DFT results

crystal, case, theory, remark, result
free-standing (110) slab of monoclinic (P21/c) ZrO2 with 8 cation layers, with 3 adsorbed H2O per face in a 39 Å² surface unit cell, r2SCAN+rVV10, not checked against measurements; sensitive to the arrangement of H; the k-mesh can miss a band edge, "electron affinity (from the bulk band edge, mean of both faces) 2.08 eV"
isolated slab with 12 metal-atom layers built from bulk ferroelectric Pca21 Hf0.5Zr0.5O2 in the (011) orientation, "P along c, Hf and Zr ordered on alternate planes, 1×2 in-plane supercell, transfer of 1 O²⁻ per 75 Å² from the negative side to the positive side", r2SCAN+rVV10, not checked against measurements; the k-mesh can miss a band edge, "electron affinity (from the bulk band edge, polarization's positive face) 1.79 eV; electron affinity (from the bulk band edge, polarization's negative face) 1.79 eV"
isolated slab with 6 metal-atom layers built from bulk ferroelectric Pca21 HfO2 in the (010) orientation, "c as the polar axis, uptake of 2 HCl per surface in a 26 Å² cell", HSE06 on r2SCAN+rVV10 geometries, not checked against measurements; sensitive to the arrangement of H; the k-mesh can miss a band edge, "electron affinity (from the bulk band edge, mean of both faces) 3.37 eV"